## Mo on Zr's site in amorphous ZrB2, mean over sites
PBEsol on r2SCAN geometries results
remark: not checked against measurements; a learned potential made the glass; the electronic state varies in some hops; sites were chosen for an easy hop of the host's atom
migration barrier into a neighboring Zr vacancy: 2.35 eV
activation energy offset from zirconium self-diffusion by vacancy hopping (migration energy difference minus vacancy binding energy): 0.92 eV

## Cu at an Zr site in a-Zr41Si11N48, avg. over sites
PBEsol on r2SCAN geometries results
remark: not checked against measurements; a learned potential made the glass; other atoms move most in some hops; some hops don't start from their lowest state; only 2 sites gave a value; sites were chosen for an easy hop of the host's atom
migration barrier into a neighboring Zr vacancy: 0.22 eV

## Ir at an Zr site in a-Zr41Si11N48, avg. over sites
RPBE on r2SCAN geometries results
remark: not checked against measurements; a learned potential made the glass; some hops don't start from their lowest state; other atoms move most in some hops; sites were chosen for an easy hop of the host's atom
migration barrier into a neighboring Zr vacancy: 1.53 eV

## Ru at an Zr site in a-Zr41Si11N48, avg. over sites
PBEsol on r2SCAN geometries results
remark: not checked against measurements; a learned potential made the glass; some hops don't start from their lowest state; some hops end in hardly any well; sites were chosen for an easy hop of the host's atom
migration barrier into a neighboring Zr vacancy: 1.42 eV

## W at an Zr site in a-Zr41Si11N48, avg. over sites
PBEsol on r2SCAN geometries results
remark: not checked against measurements; a learned potential made the glass; some hops don't start from their lowest state; sites were chosen for an easy hop of the host's atom
migration barrier into a neighboring Zr vacancy: 2.08 eV